{"formula": "dried a-SiO2 with strained, exposed Si sites and 1.4 free OH/nm²", "case": "reaction O-H* + Ru(tmm)(CO)3 → O-Ru(CO)3(tmm·H)* (Ru(tmm)(CO)3 = tricarbonyl(trimethylenemethane)ruthenium) at a full inhibitor layer of aniline (bound by aniline → C6H6N* + H*; 1.4 per nm²), 1.45 nm² cell", "xc": "HSE06-D3(BJ)//r2SCAN+rVV10", "remark": "not checked against measurements; one patch of a glass that a learned potential made; the slab has a lower form", "reaction energy to the adsorbed products, relative to the separated reactants [eV]": -0.55}
{"formula": "a-Si3N4 with 4.3 NH2/nm² and 4.3 NH/nm²", "case": "reaction RuCpEt(CO)2 → Ru(C5H5)Et(CO)* + CO (RuCpEt(CO)2 = dicarbonyl(cyclopentadienyl)(ethyl)ruthenium), 1.16 nm² cell", "xc": "ωB97M-V//r2SCAN+rVV10", "remark": "not checked against measurements; its edge-sharing tetrahedra may be unusually reactive; one patch of a glass that a learned potential made; the slab has a lower form", "reaction energy to the adsorbed products, relative to the separated reactants [eV]": 0.01, "ΔE_rxn (separated reactants → separated products) [eV]": 0.30, "energy of desorption of the volatile product [eV]": 0.29}
{"formula": "CH2NH* dissociation to CH2N* + H* at the (10-15) surface of ruthenium", "xc": "rev-vdW-DF2", "remark": "not checked against measurements", "reaction energy for separately adsorbed reactants and products [eV]": -0.31}
{"formula": "Hf2Si2O5N2 (amorphous)", "case": "reaction Si-O + HF → Si-F + H-O of one molecule with one Si-O bond, at one 1.6 Å bond picked for a low transition state, with the attacked Si bonded to 3 O and 1 N, and the leaving O to 1 Si and 1 Hf at an angle of 137° to the bond", "xc": "PBE0-D3(BJ) on r2SCAN+rVV10 geometries", "remark": "the same calculation in r2SCAN+rVV10 missed its lab check on reaction energies; a learned potential made the glass; other bonds change too; the search is unsure in glasses with a metal; the attacked bond doesn't fully break", "E(product) − E(empty glass) − E(free molecule) [eV]": -0.68}
{"formula": "Nb(110) with a terrace F density of 3.3 per nm²", "case": "etch step *NbOF2 + *F → NbOF3(g) (the Nb is an adatom, and takes F from the terrace), 1.23 nm² cell", "xc": "r2SCAN+rVV10", "remark": "not checked against measurements; its electronic state is in doubt", "ΔE_rxn (to separated products) [eV]": 3.91, "ΔE to the adsorbed final state, prior to desorption [eV]": 0.44, "E_des(product) [eV]": 3.47, "energy of reaction forming the adsorbed product, lowest-energy structure found [eV]": 0.21}
{"formula": "decomposition of adsorbed CHCCHCH(C)O to adsorbed CHCCH and adsorbed CCHO on the Mo(111) surface", "xc": "rev-vdW-DF2", "remark": "not checked against measurements", "reaction energy for separately adsorbed reactants and products [eV]": -0.77}
{"formula": "the reaction Mo(NH2)F4* → MoF4* + NH2* on Mo/N-terminated β-Mo2N(001)", "xc": "r2SCAN+rVV10//rev-vdW-DF2", "remark": "this method puts whole depositions too far uphill; may include the slab's own magnetism", "reaction energy for separately adsorbed reactants and products [eV]": 0.14}
{"formula": "Y2Si2O7 (amorphous)", "case": "reaction Y-O + H2O → Y-OH + H-O of one molecule with one Y-O bond, lowest found in a search over such bonds", "xc": "r2SCAN+rVV10", "remark": "this method missed its lab check on reaction energies; a learned potential made the glass; the search is unsure in glasses with a metal; the attacked bond doesn't fully break", "E(product) − E(empty glass) − E(free molecule) [eV]": -1.73}
{"formula": "CH3CH* → CH3* + CH* on Si-terminated tetragonal WSi2(112)", "xc": "r2SCAN+rVV10//rev-vdW-DF2", "remark": "not checked against measurements; the surface itself rearranges", "reaction energy for separately adsorbed reactants and products [eV]": -0.90}
{"formula": "*Al(CH3)3Cl + *ScCl2 → *Al(CH3)2Cl + *Sc(CH3)Cl2 on the mixed Al/Sc-terminated Al3Sc(111) surface", "xc": "r2SCAN+rVV10//rev-vdW-DF2", "remark": "this method puts whole depositions too far uphill; an adsorbate has partly split", "reaction energy for separately adsorbed reactants and products [eV]": -0.72}
{"formula": "BCl3* dissociation to BCl2* + Cl* at the (111) surface of nickel", "xc": "RPBE//rev-vdW-DF2", "remark": "not checked against measurements", "reaction energy for separately adsorbed reactants and products [eV]": -0.69}
{"formula": "step in which adsorbed WCl2 and adsorbed H react to give adsorbed WCl and adsorbed HCl on W(110)", "xc": "RPBE//rev-vdW-DF2", "remark": "this method puts whole depositions too far uphill", "reaction energy for separately adsorbed reactants and products [eV]": 2.08}
{"formula": "CH3OH* → CH2OH* + H* on the Si-terminated (10-11) surface of hexagonal MoSi2", "xc": "rev-vdW-DF2", "remark": "not checked against measurements; the surface itself rearranges", "reaction energy for separately adsorbed reactants and products [eV]": -0.20}
{"formula": "reaction Ru(dmbd)(CO)3* → Ru(CH3C(CH2)C(CH2)CH2)(CO)3* + H* on Ru/Si-terminated CsCl-type RuSi(110)", "case": "dmbd: 2,3-dimethylbutadiene", "xc": "r2SCAN+rVV10//rev-vdW-DF2", "remark": "this method puts whole depositions too far uphill", "reaction energy for separately adsorbed reactants and products [eV]": -1.16}
{"formula": "NH2/OH/NH-terminated amorphous Si2N2O (1.7, 3.4 and 3.4 groups/nm², respectively)", "case": "reaction O-H* + PCl3 → O-PCl2* + HCl, 1.18 nm² cell", "xc": "r2SCAN+rVV10", "remark": "not checked against measurements; its edge-sharing tetrahedra may be unusually reactive; one patch of a glass that a learned potential made; the adsorbed by-product has given its proton to another atom; the slab has a lower form", "reaction energy to the adsorbed products, relative to the separated reactants [eV]": -1.30, "energy of desorption of the volatile product [eV]": 0.93}
{"formula": "CH2CH* → CH2C* + H* on N/Ti-terminated TiN(100)", "xc": "r2SCAN+rVV10//rev-vdW-DF2", "remark": "not checked against measurements", "reaction energy for separately adsorbed reactants and products [eV]": 0.81}